First-principles data

r2SCAN with HSE06 band edges gives a Ba-site vacancy (V_Ba) in Ba3P6O6N8 (space group P-3) (Wyckoff site 1a, x = 0, y = 0, z = 0) (remark: further charges may be stable) a spectral width of the emission at room temperature (e⁻ capture, initial q = -1) of 0.73 eV.

r2SCAN with HSE06 band edges predicts that Bi vacancy in CaBi2Ta2O9 (space group Cmc21) (remark: further charges may be stable) has a zero-phonon energy for electron capture at a centre of charge +1 of 2.46 eV, a dFC (electron capture, initial charge state +1) of 1.54 eV, a mean phonon energy ħω for electron capture at q = +1 of 84 meV, a classical ΔEb for nonradiative electron capture at charge +1 of 0.14 eV, an Eem (radiative e⁻ capture, initial charge +1) of 0.92 eV and a spectral width of the emission at room temperature (e⁻ capture, initial q = +1) of 0.88 eV.

r²SCAN predicts that the (101) surface of CaN2 (space group I4/mmm) (ending in half a plane of N over half a plane of N and Ca) has an isotropic part of the surface stress tensor (positive for tension) of -0.1 N/m.

r²SCAN gives an isolated Si solute atom in HfCrP (hafnium chromium phosphide) (space group Pnma) (remark: it replaces P) a solution energy E_sol at solute saturation of -0.21 eV and a volume change of 3.2 Å³ per solute atom.

r2SCAN with HSE06 band edges gives Mg at the La position (Mg_La) in La2SiO5 (space group P2_1/c) (atomic position 4e: 0.01, 0.12, 0.23) a (2+/+) double donor level above the valence band of 0.99 eV, a (2+/+) double donor level below the conduction band of 5.24 eV, a (+/-) transition level above the valence band of 1.40 eV and a (+/-) transition level below the conduction band of 4.84 eV.

r²SCAN predicts that the Sr-Mg pair (Sr_Hf–Mg_Hf) in m-HfO2 (remark: the host may rearrange around Mg_Hf–Sr_Hf(-2)) has a metastable (-/2-) double acceptor level above the valence band of 0.32 eV and a metastable (2-/3-) triple acceptor level above the valence band of 1.34 eV.

r2SCAN+rVV10 predicts that a randomly mixed alloy of (V0.9375Mn0.0625)2O5 (space group Pmmn) has a cell volume per atom of 12 Å³ per atom.

r2SCAN+U predicts that CoAs2O6(10-11) (space group P-31m) (O termination above O and As) has a local magnetic moment of the topmost Co atoms of 2.62 Bohr magnetons.